CCHCHC(O)CHC(ads) → CCHC(O)CHCC(ads) + H(ads) on the Mo(110) surface / RPBE//rev-vdW-DF2 / activation energy (Ea) relative to the adsorbed reactant state: 0.94 eV
surface reaction PH3* → PH2* + H* on the Si-terminated PtSi(011) surface (axes b < a < c) / rev-vdW-DF2 (remark: this method missed its lab check) / activation energy (Ea) relative to the adsorbed reactant state: 0.37 eV / TS energy vs. gas-phase reactant: -0.40 eV
WH2(ads) → WH(ads) + H(ads) on the W(110) surface / r²SCAN+rVV10//rev-vdW-DF2 (remark: the same calculation in rev-vdW-DF2 missed its lab check) / activation energy (Ea) relative to the adsorbed reactant state: 0.55 eV
dissociation of adsorbed N2H4 into adsorbed NH2NH and H on Ru(0001) with 1.3 preadsorbed Cp ligands per nm², supercell area of 1.59 nm² / RPBE//rev-vdW-DF2 / activation energy (Ea) relative to the adsorbed reactant state: 0.96 eV / reverse barrier referenced to the products adsorbed separately: 1.56 eV
dissociation of adsorbed NO into adsorbed N and adsorbed O on Si-terminated RhSi(011) with the MnP structure (b < a < c setting) / rev-vdW-DF2 (remark: this method missed its lab check) / activation energy (Ea) relative to the adsorbed reactant state: 0.38 eV
reaction cyclo[CH(Si)CHCHCHCH]* → (Cp)* + Si* on Ni/Si-terminated NiSi(111) / r²SCAN+rVV10//rev-vdW-DF2 (remark: the same calculation in rev-vdW-DF2 missed its lab check) / activation energy (Ea) relative to the adsorbed reactant state: 0.44 eV
dissociation of adsorbed BBB into B2* and B* on Al-terminated θ-CuAl2(001) / optB88-vdW//rev-vdW-DF2 (remark: the same calculation in rev-vdW-DF2 missed its lab check; the saddle has no imaginary mode on a rigid slab) / activation energy (Ea) relative to the adsorbed reactant state: 0.69 eV
reaction (Cp)* → cyclo[CCHCHCHCH]* + H* on Rh(111) precovered with 3.0 I per nm², supercell area of 1.01 nm² / r²SCAN+rVV10//rev-vdW-DF2 (remark: the same calculation in rev-vdW-DF2 missed its lab check on clean surfaces' barriers; the slab's lower magnetic state isn't used) / activation energy (Ea) relative to the adsorbed reactant state: 1.21 eV / reverse barrier referenced to the products adsorbed separately: 0.55 eV / coverage-induced shift of the transition-state energy from its clean-surface value, both relative to the gas phase: 0.23 eV
the reaction SiCl(CH3)2* → Si(CH3)2* + Cl* on Ir(111) / RPBE//rev-vdW-DF2 / activation energy (Ea) relative to the adsorbed reactant state: 0.52 eV
reaction CoCp(CO)2* → Co(cyclo[CCHCHCHCH])(CO)2* + H* on Al/Co-terminated CoAl(110) / rev-vdW-DF2 (remark: this method missed its lab check; the program warned about an electronic state; it probably has a faster way to split) / activation energy (Ea) relative to the adsorbed reactant state: 0.25 eV
dissociation of cyclo[CH2CH2CH2CH2CH2CH]* into cyclo[CH2CH2CH2CH2CHCH]* and H* on the Ru/Si-terminated (110) slab of CsCl-type RuSi / r²SCAN+rVV10//rev-vdW-DF2 (remark: the same calculation in rev-vdW-DF2 missed its lab check) / activation energy (Ea) relative to the adsorbed reactant state: 0.89 eV
the reaction SiClN(CH3)2* → N(CH3)2* + SiCl* on Si-terminated Mo3Si(110) / optB88-vdW//rev-vdW-DF2 (remark: the same calculation in rev-vdW-DF2 missed its lab check) / activation energy (Ea) relative to the adsorbed reactant state: 0.73 eV